We ran HSE06 + Boltzmann transport with a constant mean free path on ZrHg3 (space group Pm-3m) (r2SCAN structure) (remark: the same calculation in r2SCAN missed its lab check; the lattice has imaginary phonons at 295 K in one or more functionals; the mean Hall coefficient's sign depends on the scattering that is assumed) and found that its ordinary weak-field Hall coefficient at 295 K (negative if electron-like) is 1.87 ×10⁻¹⁰ m³/C.
We ran r²SCAN+rVV10 on the reaction Ta-O + H2 → Ta-H + H-O of one molecule with one Ta-O bond in amorphous Ta2O5 (at one 1.95 Å bond picked as typical, with the attacked Ta bonded to 6 O, and the leaving O to 2 Ta at an angle of 145° to the bond, at the transition state) (remark: a learned potential made the glass; other bonds change too; reducing the cations instead may be far more favourable; the attacked bond doesn't fully break; a higher saddle may lie on the way; the search may have missed a lower form) and found that its imaginary wavenumber with the rest of the glass held still is 370 cm-1, its distance from the attacked Ta to the leaving O is 2.16 Å, its distance from the attacked Ta to the molecule's attacking H is 1.91 Å, its distance from the molecule's attacking H to the transferred H is 3.64 Å and its distance from the leaving O to the transferred H is 1.20 Å.